Simulation summary

According to r2SCAN+rVV10, the (110) surface plane of CsPdCl3 (space group Ibam) (film 8.3 angstroms in thickness) has an ionization energy of 5.75 eV. At the DFT-LDA level, the (001) surface plane of lanthanum scandate (space group P2_1/m) (film 12.8 angstroms in thickness) shows an ionization energy of 5.62 eV.